Computed values

At the DD-r2SCAN level, nitrogen at an interstitial site (Nᵢ) in monoclinic zirconia (net spin 0 μB at charge +1 and 1 μB at charge 0, in a metastable form at charge +1) (remark: a lower electronic state was found; one charge is never the lowest (negative U); one vibration describes it poorly; the host also self-traps holes; such barriers missed their lab check, and real ones can be far lower) shows a classical hole trapping barrier from configuration-coordinate potential energy curves, defect charge 0 before capture of 0.17 eV.
At the RPBE//rev-vdW-DF2 level, Si₃H₈ on δ-Ni₂Si(100) in the b < a < c setting, Ni-terminated, precovered with Cl (5.7 nm⁻²) (1.05 nm² cell) (remark: the same calculation in rev-vdW-DF2 missed its lab check on clean surfaces; an adsorbed state may be short-lived; it may split as it lands; an adsorbate has partly split) shows an adsorption energy difference from the bare surface (positive if weaker) of 1.81 eV.
According to optB88-vdW//rev-vdW-DF2, the reaction Al(CH3CH(CH2)CH3)(CH3O)* → Al(CH3CH(CH2)CH3)* + CH3O* on Al-terminated D023-ZrAl3(110) (remark: this method puts whole depositions too far uphill) has a reaction energy at infinite separation of the adsorbed species of 0.25 eV.
At the PBEsol ΔSCF on r2SCAN+rVV10 geometries level, a surface N atom (bonded to 5 Ti, and to W of the adsorbate; 0.1 Å below the adsorbate-free surface's top heavy atom) beside the adsorbed product of the step WF5* → WF4* + F* (earlier: WF6 dissociates at its bond to F) on pristine TiN (100) facet (coverage 0.86 per nm²) (remark: its lab check passed, but had no case like this; the product may have lower forms) shows a N 1s core-level binding energy relative to EF (calibrated against one experimental peak) of 397.86 eV and a nitrogen 1s core-electron binding energy shift (ΔCEBE) from the same level in the substrate of 0.43 eV.
According to r2SCAN+rVV10, interstitial oxygen close to the interface of a-HfO₂ on 1L MoS₂ (0.2 Å into the monolayer MoS2 from interface 2, bonded to 1 Hf + 1 S at charge 0, bonded to 1 H + 2 Hf at charge -2) (remark: one site in one model; one charge is only metastable; the same calculation in HSE06 missed its lab check) has an ε(0/-1) − E_VBM (monolayer MoS₂) of 1.82 eV.
At the PW6B95-D3(BJ)//ωB97X-D3(BJ) level, the gas-phase oxidative addition of N₂H₄ to Pt(CH₂CHCH₂)₂ to form Pt(CH₂CHCH₂)₂(NH₂)₂ (remark: the same calculation in ωB97M-V missed its lab check on transition metals' reaction enthalpies; a species has a lower, rearranged form) shows an enthalpy change from reactants to products at 298 K of 35.1 kJ/mol.
According to PBEsol, the band of the O-C stretch of CH3 bonded to O (2 modes per cell) at the reacting site after the step O-H* + Si(nPr)(OMe)3 → O-Si(nPr)(OMe)2* + MeOH on α-cristobalite SiO₂(101) slab bearing 4.9 single silanols (≡Si-OH) per square nanometer of surface (1.6 nm² cell) (remark: the product may have lower forms) has an average length of the stretching bonds of 1.431 Å.
At the r²SCAN level, a Zn atom (bonded to 4 O and 1 H; to 5 O without the defect; 1.93 Å from the defect) at interstitial H (charge -1; as H on metal; nearest metals Zn at 1.7 Å, Zn at 1.9 Å, In at 2.3 Å, Zn at 2.5 Å and Zn at 3.1 Å) in amorphous In-Ga-Zn oxide (In:Ga:Zn = 5:1:6) (remark: such values missed their lab check; a learned potential made the glass; usually not the lowest form at this charge; includes a lasting rearrangement of the glass) shows a ⁶⁷Zn quadrupolar coupling constant C_Q of -34.0 MHz and a ηQ of 0.88.